Calculated properties

Within DFT (PBEsol), the (111) surface of AuCd3 (space group Pm-3m, No. 221) (4.9 Å thick film) is found to have a surface energy σ of 0.58 J m⁻².